R8 Ge (R-3)
functional: GFN1-xTB (tight binding)
longitudinal sound velocity vl (polycrystalline): 4.431 km s⁻¹
vt (polycrystal): 2.526 km s⁻¹
ΘD (elastic): 296.4 K
expt.: Ge (Fd-3m): longitudinal speed of sound = 5400 m/s (low frequency), transverse speed of sound = 3.26 km/s, Debye temperature = 362 K

BaPbTi2O6 (Pmm2), -3% biaxial strain in the (100) plane
functional: r2SCAN meta-GGA
remark: doubtful: it relaxed to a cell whose proportions differ from the given one's by over 8%
harmonic mean of the directional hole effective masses: 1.278 m0
E(ε) − E(0): 17.14 meV/atom
average in-plane stress (tensile positive): -7.509 GPa

Cu1 Ga1 S2 (P4/mmm, no. 123)
functional: PBE+D3(BJ)
remark: doubtful: it includes the strain energy of another functional's geometry
formation enthalpy: -0.42 eV/atom

ordered In0.5Ga0.5P0.25Sb0.75 (Amm2, no. 38), +2.4% (001) biaxial strain, out-of-plane dimension fixed
functional: PET-OMat-S (machine-learned potential)
E(ε) − E(0): 10.31 meV/atom
average in-plane stress (tensile positive): 2.091 GPa

Ni3 Ru1 Sn4 (R3, no. 146)
functional: DFT-LDA
average DOS within approximately ±0.2 eV of the Fermi level: 0.452 states/eV per atom

ordered Ga0.5Al0.5P (P-4m2, no. 115)
functional: RPBE
atomic volume: 21.6 Å^3/atom

Al1 B1 N2 (P3m1, no. 156)
functional: RPBE
formation enthalpy: -0.78 eV/atom

B2 RhAl
functional: PET-MAD-S 1.6 (machine-learned potential)
atomic volume: 13.2 Å^3/atom

ordered BaZr0.5Ti0.5O3 (P4/mmm, no. 123)
functional: MACE-MPA-0 (machine-learned potential)
remark: without LO-TO splitting
highest-frequency Γ mode without LO–TO splitting: 709 1/cm

Al10 Co1 Mo1 (R-3, no. 148), -1.5% uniaxial deformation along [1-100]
functional: DFT (PBE)
average DOS within approximately ±0.4 eV of the Fermi level: 0.451 states/eV per atom

Si6 Ta2 Zr1 (C222, no. 21), -1.6% equibiaxial strain in (010)
functional: SevenNet-l3i5 (machine-learned potential)
E(ε) − E(0): 9.037 meV/atom
average in-plane stress (tensile positive): -6.057 GPa

Al2 In1 N3 (Cm, no. 8), -2.4% equibiaxial strain in (010)
functional: DFT (PBE)
atomic volume: 11.9 Å^3/atom